Calculated properties

an O vacancy with added 2 H near the interface of amorphous Al2O3 on amorphous InGaZn4O7, 0.2 Å into the amorphous Al2O3 from interface 1 / hybrid DFT (HSE06) (remark: one site in one model; shallow levels aren't counted; the passivant doesn't stay bonded at the defect; a nearby site is lower; a lower state of another sort isn't counted; its depth differs with its charge) / most stable defect charge state with the Fermi energy at the amorphous InGaZn<sub>4</sub>O<sub>7</sub> valence-band edge 4 e / thermodynamically stable charge state for E<sub>F</sub> at the a-InGaZn<sub>4</sub>O<sub>7</sub> CBM 2 e